With r2SCAN+rVV10, we obtain for the reaction Si-H* + SiMe3(OEt) → Si-SiMe3* + EtOH (ligand exchange on a hydrogen-ended surface) on Si(100) (2×1) surface with two H per dimer, one on each dimer atom (1.18 nm² supercell) a Si–Si distance for the bond formed in the reaction, in the product of 2.37 Å.